Computed values

| Crystal | Space group | System | Method | Energy in PBEsol above the mixture of its competing phases [meV per atom] |
|---|---|---|---|---|
| CaNi₃In₂ | P6/mmm, #191 | compare: mixture | PBEsol against the same mixture | 7 |
| Ba₂Fe(CN)₆ | P-3, #147 | compare: mixture | PBEsol against the same mixture | 139 |